Within DFT-PBE, Co2MnTaSb2 in I-42d is found to have an enthalpy of formation of -0.21 eV/atom.

Within DFT-r2SCAN, KHg3 in Pm-3n is found to have an enthalpy of formation of -0.18 eV/atom. As measured, KHg3 (phase not stated) has a formation enthalpy of -20 kcal/mol (298 K).

Cr2CH2 in P-3m1 was studied in r²SCAN+rVV10, where its enthalpy of formation equals -0.05 eV/atom.

Within DFT-r2SCAN, Zr2AsTe in P6_3/mmc is found to have an enthalpy of formation of -1.19 eV/atom.

Within DFT-r2SCAN, Li3Hf4As5 in P-3m1 is found to have an enthalpy of formation of -0.95 eV/atom.

Within DFT-r2SCAN, TlScF6 in R-3 is found to have an enthalpy of formation of -3.10 eV/atom.

VTi2C2 in Fddd was studied in DFT-r2SCAN, where its enthalpy of formation equals -0.80 eV/atom.

Within r²SCAN+U, MnFe2V3O12 in Cc is found to have an enthalpy of formation of -2.06 eV/atom.

Within r²SCAN+U+rVV10, MnAg2Cl4 in Fd-3m is found to have an enthalpy of formation of -1.01 eV/atom.

Within DFT-PBE, hcp indium (spin polarisation off) is found to have an enthalpy of formation of 0.01 eV/atom.

Within DFT-r2SCAN, FeTiN2 in P63/mmc is found to have an enthalpy of formation of -0.98 eV/atom.

Within r²SCAN+rVV10, Mn3C4Sb in C2/m is found to have an enthalpy of formation of 0.17 eV/atom.

LiLuPtIn in F-43m was studied in DFT-PBEsol, where its enthalpy of formation equals -0.78 eV/atom.

Within DFT-r2SCAN, niobium gallium carbide MAX phase is found to have an enthalpy of formation of -0.60 eV/atom.

SnVTi in Pnma was studied in DFT-r2SCAN, where its enthalpy of formation equals -0.18 eV/atom.

Within r²SCAN+D4, SeO3Cl2 in Cm is found to have an enthalpy of formation of -0.23 eV/atom.

Within r²SCAN+rVV10, HgTlF2 in P4/nmm is found to have an enthalpy of formation of -1.63 eV/atom.

Within r²SCAN+U, Mn3Pr4GeO12 in P-1 is found to have an enthalpy of formation of -2.93 eV/atom.

Within DFT-PBE, Lu3O4I in Cmcm is found to have an enthalpy of formation of -3.04 eV/atom.

IrCo2Fe in Fm-3m was studied in DFT-r2SCAN, where its enthalpy of formation equals -0.06 eV/atom.

TiFr2Si3O9 in P6_3/m was studied in r²SCANh, where its enthalpy of formation equals -2.96 eV/atom.

TiFr2F6 in Fm-3m was studied in DFT-HSE06, where its enthalpy of formation equals -3.38 eV/atom.

AgCs3TeSe in R3c was studied in DFT-r2SCAN, where its enthalpy of formation equals -1.04 eV/atom.

BeNbSi in Pnma was studied in DFT-r2SCAN, where its enthalpy of formation equals -0.49 eV/atom.

Within r²SCAN+U, CoKIO6 in Ama2 is found to have an enthalpy of formation of -0.92 eV/atom.

Within DFT-HSE06, CsMgFeTe3 in Cmcm is found to have an enthalpy of formation of -0.78 eV/atom.

Within DFT-PBE, HfCs2Te3 in Cmcm is found to have an enthalpy of formation of -0.92 eV/atom.

Within DFT-r2SCAN, Li4Ca3F10 in I4/mmm is found to have an enthalpy of formation of -3.70 eV/atom.

Within r²SCANh, La3BN4 in R-3c is found to have an enthalpy of formation of -1.53 eV/atom.

Rh3Be4 in C2/m was studied in DFT-r2SCAN, where its enthalpy of formation equals -0.64 eV/atom.

Within DFT-r2SCAN, tetragonal WO3 in P4/ncc is found to have an enthalpy of formation of -2.31 eV/atom. As measured, WO3 (P21/c) has a formation enthalpy of -201.45 kcal/mol, or -2.1839 eV/atom (298 K, yellow form).

CsTiCl3 in Cmcm was studied in r²SCAN+rVV10, where its enthalpy of formation equals -2.15 eV/atom. When CsTiCl3 (P63/mmc) is measured, the formation enthalpy is -245.7 kcal/mol.